Computed values

MgMn$_2$O$_4$ in I4$_1$/a, #88 by LAK (remark: not the ground state; doubtful: it includes the strain energy of another functional's geometry) → formation energy per atom -2.42 eV/atom